First-principles data

monoclinic Y₂Cu₃Zn (Cm)
functional: r2SCAN meta-GGA
formation energy from the elements: -0.30 eV per atom

monoclinic InAlSe₂ (C2/c)
functional: r2SCAN meta-GGA
remark: doubtful: it includes the strain energy of another functional's geometry
formation energy from the elements: -0.79 eV per atom